{"formula": "Mg₈Ag", "sg": "I4/mmm", "xc": "r2SCAN", "ρλ along the worst axis [×10⁻¹⁶ Ω m²]": 11.3}